Calculated properties

r2SCAN+rVV10 run on Ru(EtCp)2 adsorbed on fluorinated β-Ga2O3(010), with 2.9 terminal F and 8.7 bridging F per nm², coverage 0.73 per nm², intact (remark: the surface is metastable, as it has a lower form; a bond of the surface opens) finished: energy cost of deforming the surface to its adsorbed geometry = 3.00 eV, adsorbate distortion energy = 0.69 eV, adsorbate-surface interaction energy relative to the deformed fragments = -5.58 eV, E_ads,nl (nonlocal dispersion part of the adsorption energy) = -0.84 eV
r2SCAN+rVV10 run on atomic N adsorbed on TiN(111), with a full layer of O in the places of the next N, coverage of 1.08 nm⁻² (remark: an idealized termination; a bond of the surface opens) finished: energy cost of deforming the surface to its adsorbed geometry = 4.41 eV, adsorbate-surface interaction energy relative to the deformed fragments = -6.27 eV, E_ads,nl (nonlocal dispersion part of the adsorption energy) = 0.03 eV, ΔZPE_ads = 0.11 eV, highest adsorbate harmonic frequency = 1085 cm⁻¹
r2SCAN+rVV10 run on S/Ge(100)-p(2×2) (bare surface, buckled dimers), coverage of 0.78 nm⁻² finished: energy cost of deforming the surface to its adsorbed geometry = 0.49 eV, adsorbate-surface interaction energy relative to the deformed fragments = -4.57 eV, E_ads,nl (nonlocal dispersion part of the adsorption energy) = -0.13 eV, ΔZPE_ads = 0.04 eV, highest adsorbate harmonic frequency = 414 cm⁻¹
r2SCAN+rVV10 run on Si₂Cl₆ adsorption complex on OH-covered amorphous HfO₂, with 6.7 OH groups/nm², not dissociated, surface concentration 0.84E14 cm-2 (remark: one small patch, and a learned potential made the glass; at best metastable, as a reacted form is lower in r2SCAN+rVV10) finished: energy cost of deforming the surface to its adsorbed geometry = 2.09 eV, adsorbate distortion energy = 3.51 eV, adsorbate-surface interaction energy relative to the deformed fragments = -7.36 eV, E_ads,nl (nonlocal dispersion part of the adsorption energy) = -0.59 eV
r2SCAN+rVV10 run on atomic H on free-standing single-layer WSe₂, coverage of 0.66 nm⁻² finished: energy cost of deforming the surface to its adsorbed geometry = 0.39 eV, adsorbate-surface interaction energy relative to the deformed fragments = -1.32 eV, E_ads,nl (nonlocal dispersion part of the adsorption energy) = -0.04 eV, ΔZPE_ads = 0.20 eV, highest adsorbate harmonic frequency = 1278 cm⁻¹
r2SCAN+rVV10 run on CH₄/NiAl(110), clean surface, not dissociated, surface concentration 1.08E14 cm-2 finished: energy cost of deforming the surface to its adsorbed geometry = 0.00 eV, adsorbate distortion energy = 0.00 eV, adsorbate-surface interaction energy relative to the deformed fragments = -0.12 eV, E_ads,nl (nonlocal dispersion part of the adsorption energy) = -0.09 eV, ΔZPE_ads = 0.01 eV, highest adsorbate harmonic frequency = 3141 cm⁻¹
r2SCAN+rVV10 run on tBuNH2 adsorbed on bare RuAl(110), not dissociated, surface concentration 1.00E14 cm-2 finished: energy cost of deforming the surface to its adsorbed geometry = 0.09 eV, adsorbate distortion energy = 0.07 eV, adsorbate-surface interaction energy relative to the deformed fragments = -1.64 eV, E_ads,nl (nonlocal dispersion part of the adsorption energy) = -0.41 eV
r2SCAN+rVV10 run on NH₃/α-cristobalite SiO₂(101) with 4.9 NH₂ nm⁻², not dissociated, surface concentration 0.61E14 cm-2 (remark: the surface is metastable, as it has a lower form) finished: energy cost of deforming the surface to its adsorbed geometry = 0.02 eV, adsorbate distortion energy = 0.00 eV, adsorbate-surface interaction energy relative to the deformed fragments = -0.44 eV, E_ads,nl (nonlocal dispersion part of the adsorption energy) = -0.11 eV, ΔZPE_ads = 0.06 eV, highest adsorbate harmonic frequency = 3571 cm⁻¹